Crystal, Symmetry, System, Theory, Average DOS within approximately ±0.2 eV of the Fermi level [states/eV per atom]
AuPd3Sb8 (0001), R-3, 7.5 Å thick film, DFT-LDA, 0.621